Task: estimate the r²SCAN result for Ru substituting for Sc at the Σ3 (112)[1-10] symmetric tilt grain boundary in L12 Al3Sc (1.22 solute atoms per nm²).
Answer: shortest Ru-Al distance 2.56 Å and expansion normal to the boundary, relative to the clean one -0.14 Å